DFT results

* first transition state for Si-Sn bond cleavage by F⁻ in the SiGeSn cluster model SiH2(OH)-SnH3 in water, 3 further explicit waters, etchant at 1 mol/L, direct path with no adduct; at this point: Si-F forms and Si-Sn breaks: ωB97M-V/SMD//B3LYP-D4 Si-Sn Wiberg bond order (bond to the leaving group) 0.90, IAO charge on the central Si atom 0.89 e, intrinsic atomic orbital (IAO) charge of the departing tin 0.39 e, Wiberg index of the developing Si···F bond 0.14
* third transition state in the aqueous cleavage of the Si-Sn bond of SiF3-SnH3 (a cluster model of SiGeSn) by F⁻, 3 further explicit waters, etchant at 1 mol/L, associative path; at this point: Si-Sn breaks: ωB97M-V/SMD//B3LYP-D4 Si-Sn Wiberg bond order (bond to the leaving group) 0.25, IAO charge on the central Si atom 1.98 e, intrinsic atomic orbital (IAO) charge of the departing tin -0.09 e
* first transition state in the aqueous oxidation of the Si-Sn bond of SiH2(OH)-SnH3 (a cluster model of SiGeSn) by peracetic acid, 3 further explicit waters, etchant at 1 mol/L, multistep oxidation; at this point: Si-O forms and 2 H transfers: ωB97M-V/SMD//B3LYP-D4 Si-Sn Wiberg bond order (bond to the leaving group) 0.87, IAO charge on the central Si atom 0.87 e, intrinsic atomic orbital (IAO) charge of the departing tin 0.40 e, Wiberg index of the developing Si···O bond 0.37
* sixth intermediate in the aqueous oxidation of the Si-Sn bond of SiF3-SnH3 (a cluster model of SiGeSn) by HO2⁻, 3 further explicit waters, etchant at 1 mol/L, multistep oxidation; at this point: adduct: ωB97M-V/SMD//B3LYP-D4 Si-Sn Wiberg bond order (bond to the leaving group) 0.75, IAO charge on the central Si atom 1.64 e, intrinsic atomic orbital (IAO) charge of the departing tin 0.27 e
* first transition state in the aqueous oxidation of the Si-Sn bond of SiF3-SnH3 (a cluster model of SiGeSn) by peracetic acid, 3 further explicit waters, etchant at 1 mol/L, multistep oxidation; at this point: Si-O forms and 2 H transfers: ωB97M-V/SMD//B3LYP-D4 Si-Sn Wiberg bond order (bond to the leaving group) 0.88, IAO charge on the central Si atom 1.57 e, intrinsic atomic orbital (IAO) charge of the departing tin 0.48 e, Wiberg index of the developing Si···O bond 0.28
* first intermediate in the aqueous oxidation of the Si-Sn bond of Si(OH)3-SnH3 (a cluster model of SiGeSn) by H2O2, 3 further explicit waters, etchant at 1 mol/L, multistep oxidation; at this point: adduct: ωB97M-V/SMD//B3LYP-D4 Si-Sn Wiberg bond order (bond to the leaving group) 0.87, IAO charge on the central Si atom 1.47 e, intrinsic atomic orbital (IAO) charge of the departing tin 0.41 e
* first transition state for Si-Sn bond cleavage by F⁻ in the SiGeSn cluster model SiH3-SnH3 in water, 3 further explicit waters, etchant at 1 mol/L, associative path; at this point: Si-F forms: ωB97M-V/SMD//B3LYP-D4 Si-Sn Wiberg bond order (bond to the leaving group) 0.91, IAO charge on the central Si atom 0.47 e, intrinsic atomic orbital (IAO) charge of the departing tin 0.41 e, Wiberg index of the developing Si···F bond 0.13
* first transition state in the aqueous oxidation of the Si-Sn bond of SiH3-SnH3 (a cluster model of SiGeSn) by HO2⁻, 3 further explicit waters, etchant at 1 mol/L, multistep oxidation; at this point: Si-O forms: ωB97M-V/SMD//B3LYP-D4 Si-Sn Wiberg bond order (bond to the leaving group) 0.98, IAO charge on the central Si atom 0.38 e, intrinsic atomic orbital (IAO) charge of the departing tin 0.50 e, Wiberg index of the developing Si···O bond 0.15